Computed values

Crystal  Symmetry  Case  Theory  Magnetic moment per atom [Bohr magnetons per atom]
KMnBiCl6  P312  spins ferromagnetic  WC  0.6